Simulation summary

Compound  Case  Theory  Remark  Result
amorphous ternary oxide containing gallium and zinc in a mole ratio of 1 to 1  O atom (bonded to 3 Ga; 2.85 Å from the defect) at an O vacancy holding one H (charge +1; as H on metal; the missing O was bonded to 2 Ga and 1 Zn; nearest metals Ga at 1.6 Å, Ga at 2.0 Å, Zn at 2.5 Å, Zn at 3.1 Å and Zn at 3.3 Å)  r2SCAN meta-GGA  such values missed their lab check; a learned potential made the glass  NQCC C_Q for ¹⁷O 6.14 MHz; asymmetry parameter η of the electric field gradient tensor 0.22
amorphous indium gallium zinc oxide with an atomic ratio of In:Ga:Zn = 1:3:2  O atom (bonded to 1 Ga and 2 Zn; to 1 Ga and 3 Zn without the defect; 2.16 Å from the defect) at interstitial H (charge -1; as a hydroxyl; nearest metals Zn at 2.4 Å, Zn at 2.4 Å, Zn at 2.4 Å, Ga at 2.6 Å and In at 2.7 Å)  LAK on r2SCAN geometries  such values missed their lab check; a learned potential made the glass; metals trap two of the electrons, and in HSE06 such forms are almost never as stable as charge +1; includes a lasting rearrangement of the glass  NQCC C_Q for ¹⁷O 4.02 MHz
amorphous ternary oxide containing gallium and zinc in a mole ratio of 1 to 5  O atom (bonded to 1 Ga and 3 Zn at 1.82 to 2.11 Å), quenched structure 6, no defects  r2SCAN meta-GGA  such values missed their lab check; a learned potential made the glass  NQCC C_Q for ¹⁷O 2.48 MHz; asymmetry parameter η of the electric field gradient tensor 0.49
amorphous ternary oxide containing indium and gallium in a mole ratio of 1 to 5  O atom (bonded to 3 Ga; 3.56 Å from the defect) at an O vacancy holding two H (charge +2; as one H on metal and a hydroxyl; the missing O was bonded to 1 In and 2 Ga; nearest metals Ga at 1.8 Å, Ga at 1.9 Å, In at 2.5 Å, Ga at 3.2 Å and Ga at 3.6 Å)  r2SCAN meta-GGA  such values missed their lab check; a learned potential made the glass  NQCC C_Q for ¹⁷O 5.48 MHz; asymmetry parameter η of the electric field gradient tensor 0.46
amorphous In-Ga oxide (In:Ga = 2:1)  O atom (bonded to 2 In and 2 Ga; 3.91 Å from the defect) at an O vacancy (charge +2; the missing O was bonded to 3 In; nearest metals In at 2.2 Å, In at 2.3 Å, In at 2.5 Å, In at 3.4 Å and In at 3.4 Å)  LAK on r2SCAN geometries  such values missed their lab check; a learned potential made the glass  NQCC C_Q for ¹⁷O -1.39 MHz
amorphous indium gallium zinc oxide with an atomic ratio of In:Ga:Zn = 2:3:1  O atom (bonded to 2 Ga and 1 Zn; 2.73 Å from the defect) at an O vacancy (charge 0; the missing O was bonded to 1 In and 2 Ga; nearest metals Ga at 1.7 Å, Ga at 1.8 Å, In at 2.6 Å, In at 3.2 Å and Zn at 3.5 Å)  r2SCAN meta-GGA  such values missed their lab check; a learned potential made the glass  NQCC C_Q for ¹⁷O 5.38 MHz; asymmetry parameter η of the electric field gradient tensor 0.41
amorphous indium gallium zinc oxide with an atomic ratio of In:Ga:Zn = 3:1:1  O atom (bonded to 2 In and 1 Zn; 3.15 Å from the defect) at an O vacancy holding one H (charge -1; as H on metal; the missing O was bonded to 2 In and 2 Zn; nearest metals Zn at 1.7 Å, In at 1.9 Å, Zn at 2.2 Å, In at 2.4 Å and Zn at 3.3 Å)  r2SCAN meta-GGA  such values missed their lab check; a learned potential made the glass; it may ionize in a larger cell; metals trap two of the electrons, and in HSE06 such forms are almost never as stable as charge +1  NQCC C_Q for ¹⁷O 4.61 MHz; asymmetry parameter η of the electric field gradient tensor 0.28
low-density non-crystalline InGaZnO₄ (mass density 4.75 g/cm³)  O atom (bonded to 1 In and 2 Ga; 2.58 Å from the defect) at an O vacancy holding two H (charge 0; as two H on metals; the missing O was bonded to 2 In, 1 Ga and 1 Zn; nearest metals In at 2.0 Å, Ga at 2.3 Å, Zn at 2.6 Å, In at 2.6 Å and Zn at 3.5 Å)  r2SCAN meta-GGA  such values missed their lab check; a learned potential made the glass; includes a lasting rearrangement of the glass  NQCC C_Q for ¹⁷O -5.55 MHz; asymmetry parameter η of the electric field gradient tensor 0.74
amorphous ternary oxide containing indium and zinc in a mole ratio of 1 to 3  O atom (bonded to 1 In and 3 Zn; 2.83 Å from the defect) at interstitial H (charge -1; as H on metal; nearest metals Zn at 1.7 Å, Zn at 1.8 Å, Zn at 2.4 Å, Zn at 3.0 Å and Zn at 3.3 Å)  HSE06 on r2SCAN geometries  such values missed their lab check; a learned potential made the glass; it may ionize in a larger cell; usually not the lowest form at this charge  NQCC C_Q for ¹⁷O -1.75 MHz
amorphous ternary oxide containing gallium and zinc in a mole ratio of 5 to 1  O atom (bonded to 3 Ga at 1.86 to 1.93 Å) (the lower in coupling of 2 such), quenched structure 7, no defects  HSE06 on r2SCAN geometries  such values missed their lab check; a learned potential made the glass  NQCC C_Q for ¹⁷O 3.23 MHz
amorphous indium gallium zinc oxide with an atomic ratio of In:Ga:Zn = 4:1:1  O atom (bonded to 3 In and 1 Zn; 3.99 Å from the defect) at interstitial H (charge -1; as a hydroxyl; nearest metals In at 2.5 Å, In at 2.5 Å, Zn at 2.5 Å, In at 2.8 Å and In at 3.0 Å)  r2SCAN meta-GGA  such values missed their lab check; a learned potential made the glass; metals trap two of the electrons, and in HSE06 such forms are almost never as stable as charge +1; includes a lasting rearrangement of the glass  NQCC C_Q for ¹⁷O -2.18 MHz; asymmetry parameter η of the electric field gradient tensor 0.31
amorphous indium gallium zinc oxide with an atomic ratio of In:Ga:Zn = 10:1:1  O atom (bonded to 3 In; 2.74 Å from the defect) at an O vacancy holding one H (charge -1; as H on metal; the missing O was bonded to 4 In; nearest metals In at 2.0 Å, In at 2.0 Å, In at 2.5 Å, In at 2.5 Å and Zn at 3.4 Å)  HSE06 on r2SCAN geometries  such values missed their lab check; a learned potential made the glass; it may ionize in a larger cell; metals trap two of the electrons, and in HSE06 such forms are almost never as stable as charge +1  NQCC C_Q for ¹⁷O 4.95 MHz